Computed values

Ta4C2PS [P-6m2]
functional: DFT-r2SCAN
sulfur 3p occupation number per atom: 4.6
band center ε_3p − E_F of occupied S states: -6.27 eV

SrSi2 [P4332]
functional: DFT-r2SCAN
silicon 3p occupation number per atom: 3.3
band center ε_3p − E_F of occupied Si states: -3.60 eV

rhombohedral ScPd₆In₈ [No. 148]
functional: DFT-r2SCAN
scandium 3d occupation number per atom: 1.6
band center ε_3d − E_F of occupied Sc states: -2.82 eV
palladium 4d occupation number per atom: 9.3
band center ε_4d − E_F of occupied Pd states: -3.58 eV
indium 5s occupation number per atom: 1.1
band center ε_5s − E_F of occupied In states: -6.15 eV

rhombohedral LiGe₃SbTe₅ [No. 160]
functional: r2SCAN+rVV10
tellurium 5s occupation number per atom: 1.8
DOS-weighted average of E − E_VBM over occupied Te 5s states: -11.26 eV
tellurium 5p occupation number per atom: 4.3
DOS-weighted average of E − E_VBM over occupied Te 5p states: -2.77 eV

hexagonal TbRe₂ [No. 194]
functional: DFT-r2SCAN
terbium 5d occupation number per atom: 2.3
band center ε_5d − E_F of occupied Tb states: -2.38 eV
rhenium 5d occupation number per atom: 5.9
band center ε_5d − E_F of occupied Re states: -2.74 eV

KLaZnS3 [Pnma]
functional: DFT-r2SCAN
potassium 3p occupation number per atom: 6.0
DOS-weighted average of E − E_VBM over occupied K 3p states: -12.89 eV
lanthanum 5d occupation number per atom: 1.7
lanthanum 4f occupation number per atom: 0.2
DOS-weighted average of E − E_VBM over occupied La 4f states: -1.15 eV
zinc 3d occupation number per atom: 10

HoNi4As2 [P42/mnm]
functional: DFT-r2SCAN
holmium 5d occupation number per atom: 2.4
nickel 3d occupation number per atom: 8.9
band center ε_3d − E_F of occupied Ni states: -1.99 eV
arsenic 4s occupation number per atom: 1.5
band center ε_4s − E_F of occupied As states: -12.54 eV
arsenic 4p occupation number per atom: 3.8

triclinic C₂₁H₄₀N₈O₁₁ [No. 1]
functional: r2SCAN+rVV10
nitrogen 2p occupation number per atom: 3.8
DOS-weighted average of E − E_VBM over occupied N 2p states: -5.18 eV

tetragonal TiNb₁₄V [No. 123]
functional: DFT-r2SCAN
titanium 3d occupation number per atom: 2.8
band center ε_3d − E_F of occupied Ti states: -1.18 eV
niobium 4d occupation number per atom: 4.3
band center ε_4d − E_F of occupied Nb states: -1.68 eV
vanadium 3d occupation number per atom: 3.7
band center ε_3d − E_F of occupied V states: -1.44 eV

orthorhombic Pt₃GeBi₂ [No. 63]
functional: DFT-r2SCAN
bismuth 6s occupation number per atom: 1.9
band center ε_6s − E_F of occupied Bi states: -11.02 eV
bismuth 6p occupation number per atom: 3.0
band center ε_6p − E_F of occupied Bi states: -3.75 eV

rhombohedral K₄CdAs₂ [No. 166]
functional: r2SCAN+rVV10
arsenic 4p occupation number per atom: 4.7
DOS-weighted average of E − E_VBM over occupied As 4p states: -0.75 eV

orthorhombic Sc₂ZrIr [No. 62]
functional: DFT-r2SCAN
scandium 3d occupation number per atom: 1.8
band center ε_3d − E_F of occupied Sc states: -1.78 eV
zirconium 4d occupation number per atom: 3.1
band center ε_4d − E_F of occupied Zr states: -1.90 eV
iridium 5d occupation number per atom: 8.0
band center ε_5d − E_F of occupied Ir states: -3.30 eV